| Compound | Symmetry | Case | Theory | Remark | Result |
|---|---|---|---|---|---|
| K2LiAlH6 | R-3m | (02-27) surface | r²SCAN | may be polar | surface energy σ 0.5 J/m2 |
| Cs2GeTe4 | P21/c | - | HSEsol | - | atomic volume 43 Å^3/atom |
| ZnAl2Se2S2 | C2 | - | AFQMC on the volume (with the RPA's size correction) | - | B0 (AFQMC) 49.8 GPa; V_AFQMC 22.24 Å^3/atom; relative change in cell volume on going from DFT to auxiliary-field QMC -1.3 % |
| MnGe₂ | I4/mcm | - | r²SCAN | - | highest magnetic moment on any atom 2.69 μB; saturation magnetic polarisation Js 0.00 T; absolute value of the spin polarization at EF 0.00 %; energy change from FM to the most stable non-FM ordering -18 meV per magnetic atom |